Calculations on a film with its surfaces parallel to the (111) planes of Ag (about 12 Å thick, with Au for the outermost Ag) with DFT (PBEsol) yield a mean distance to the nearest neighbour of 2.863 Å, a height between the outermost atoms of 9.398 Å and a distance from a replaced site to the nearest atom of the rest of the film of 2.887 Å.

With LDA (VWN), we obtain for the B2 BeCo (110) surface (14.5 Å film) a density of states within about 0.2 eV of the Fermi level of 1.019 states/eV per atom, a spin polarisation near the Fermi level of -45.58 % and a largest spin moment on one atom of 0.791 μB.

With HSEsol, we obtain for the TiSiO$_4$ (100) surface (space group Pmn2$_1$) (8.5 Å film) an electron affinity of 3.71 eV.

With DFT (PBEsol), we obtain for a film with its surfaces parallel to the (100) planes of PaSb$_2$ (about 9 Å thick, with As for the outermost Sb) a mean distance to the nearest neighbour of 2.874 Å, a height between the outermost atoms of 6.325 Å and a distance from a replaced site to the nearest atom of the rest of the film of 2.785 Å.

With DFT (PBE), we obtain for the Pt$_3$Ge (010) surface (space group C2/m) (3.9 Å film) (remark: doubtful: it includes the strain energy of another functional's geometry) a surface energy of 1.68 J/m2.

Calculations on the Hf$_3$Ge$_2$ (100) surface (space group P4/mbm) (3.5 Å film) with DFT (PBEsol) yield a mean distance to the nearest neighbour of 2.742 Å, a distance between the film's outermost nuclei of 2.071 Å and a shortest distance between two atoms of 2.632 Å.

Calculations on the GaInAlN$_3$ (100) surface (space group C2/m) (15.0 Å film) with DFT (PBEsol) yield a mean distance to the nearest neighbour of 2.039 Å, a distance between the film's outermost nuclei of 14.47 Å and a shortest distance between two atoms of 1.909 Å.

Calculations on a neutral Mg vacancy (V$_{Mg}$) (6-fold site) in Mg$_2$SiGeO$_6$ (space group Cm) (30-atom cell, from the pure elements) with revTPSS (remark: doubtful: it includes the strain energy of another functional's geometry) yield a formation energy of 8.24 eV.

Calculations on In on the Sn site (In$_{Sn}$) in a sheet of SnSb$_2$Te$_4$ (1 in 4) with DFT (PBE) yield a work function of 4.70 eV.

Calculations on a neutral Ti vacancy (V$_{Ti}$) in TiMoS$_4$ (space group P$\bar{6}$m2) (24-atom cell) with revPBE (remark: doubtful: the cell, or its vacuum, may be too small for this result) yield a density of states within about 0.4 eV of the Fermi level of 0.101 states/eV per atom.

With TPSS, we obtain for Sc$_2$AlIn$_3$N$_6$ (space group P2/m) (remark: doubtful: it includes the strain energy of another functional's geometry) an energy of mixing from ScInN2 and AlInN2 in the P2/m structure of 18.51 meV/atom.

Calculations on TiCoBi (space group F$\bar{4}$3m) with DFT (PBEsol) yield a formation energy of -0.36 eV/atom.

Calculations on Co9S8 (space group I4/mmm) with DFT-LDA yield a density of states within about 0.4 eV of the Fermi level of 0.426 states/eV per atom.

With EAM (force field), we obtain for CoNi$_4$Cu (space group Cm) a shear modulus (Hill average) of 71.16 GPa, a Young's modulus (Hill average) of 185.5 GPa, a highest zone-centre vibration of the computed cell of 303.7 cm⁻¹, an energy of mixing from Co5Cu and Ni5Cu in the Cm structure of 0.582 meV/atom, a Poisson's ratio (Hill average) of 0.304 and a longitudinal speed of sound in a polycrystal of 5.340 km/s.

Calculations on Ba on the Na site (Ba$_{Na}$) (site 1 of 2) in Na$_3$PaF$_8$ (space group I4/mmm) (1 in 6) with r2SCAN+D3(BJ)-ATM yield a net spin moment of the cell of 1 μB and a largest spin moment on one atom of 0.456 μB.

Calculations on the (100) surface of AgAl5 (space group C2/m) (7.0 Å film) with r2SCAN meta-GGA yield a work function of 4.03 eV.

With DFT (PBEsol), we obtain for an isolated sheet of Bi$_2$As$_2$Se$_3$Te$_3$ (remark: doubtful) an ionization potential of 5.78 eV.

With PBE+D3, we obtain for the ZnSnN$_2$ (11$\bar{2}$0) surface (space group P$\bar{6}$m2) (7.3 Å film) a density of states within about 0.2 eV of the Fermi level of 0.258 states/eV per atom.

Calculations on ScInAl$_4$N$_6$ (space group Cm) with DFT (PBE) yield a lattice constant a of 5.661 Å, a lattice constant b of 9.846 Å, a lattice constant c of 5.153 Å, a density of 4.067 g/cm³, a mean distance to the nearest neighbour of 1.943 Å and a mean distance from Sc to its 4 nearest neighbours of 2.128 Å.

With rev-vdW-DF2, we obtain for an isolated sheet of GeBi$_2$Te$_4$ (space group R3m) (2 layers) (remark: doubtful) a work function of 4.46 eV.

Calculations on MgLaAuAl (space group F-43m) with DFT (PBE) yield a bulk modulus of 62 GPa.

Calculations on the (001) surface of CaAg (space group Cmcm) (11.7 Å film) with r2SCAN+rVV10 yield a density of states within about 0.2 eV of the Fermi level of 0.651 states/eV per atom.

With DFT (PBE), we obtain for the (110) surface of TaRu2Al (space group P4/mmm) (4.4 Å film) a density of states within about 0.2 eV of the Fermi level of 1.021 states/eV per atom.

With DFT (PBE), we obtain for Sn$_3$Se$_2$Te (space group P$\bar{3}$m1) a theoretical gap between filled and empty levels of 0.070 eV.

With HSEsol, we obtain for the ScY$_2$AlO$_6$ (11$\bar{2}$0) surface (space group P$\bar{6}$m2) (5.3 Å film) a theoretical band gap of 4.32 eV.

With rev-vdW-DF2, we obtain for a sheet of alpha-GeSe (space group Pnma) (2 layers) a cleavage energy of 0.50 J/m2.

With r2SCAN meta-GGA, we obtain for Sn$_3$CGe$_2$ (space group P3m1) a volume of 24.4 Å³/atom.

Calculations on InGa$_5$P$_6$ (space group Cm) with MACE-MPA-0 (machine-learned potential) yield a shear modulus (Hill average) of 40.57 GPa and a Young's modulus (Hill average) of 103.7 GPa.

Calculations on a neutral Al vacancy (V$_{Al}$) in Ag$_2$AlGaTe$_4$ (space group I$\bar{4}$) (32-atom cell) with DFT (PBE) yield a mean outward shift of the defect site's first shell of neighbours of -0.160 Å and a largest shift of a host atom of 0.168 Å.

With PBE+D3(BJ), we obtain for WMoO$_4$ (space group Cm) a formation energy of -1.91 eV/atom.

When CdTe (F-43m) is measured, the electron affinity is 4.5 eV (300 K). With r2SCAN meta-GGA, we obtain for the (110) surface of zinc-blende CdTe (space group F-43m) (13.8 Å film) an electron affinity of 3.78 eV.

Calculations on an isolated sheet of Zn$_3$SiGe$_2$Cl$_{18}$ with DFT (PBEsol) yield an electron affinity of 5.25 eV.